DD-RSH-CAM predicts that the Br_N defect in α-trisilicon tetranitride (Wyckoff 6c, CN = 3 (Si), d_avg = 1.73 Å) has a r_min(Br–Si), charge state q = +2 of 2.23 Å, a Br dopant offset from the lattice site at q = +2 of 0.53 Å, a r_min(Br–Si), charge state q = 0 of 2.39 Å, a Br dopant offset from the lattice site at q = 0 of 1.88 Å, a r_min(Br–Si), charge state q = -1 of 2.41 Å and a Br dopant offset from the lattice site at q = -1 of 2.16 Å.